{"compound": "Hg1 Mg1 Te2", "space_group": "Pmn21", "system": "(100) surface plane, 4.6 Å thick film", "method": "GGA-PBEsol", "surface energy [J/m2]": 0.23}
{"compound": "Ge1 Ni1 P3", "space_group": "Cc", "system": "(010) surface plane, 21.1 Å thick film", "method": "r2SCAN+rVV10", "surface energy [J/m2]": 1.02}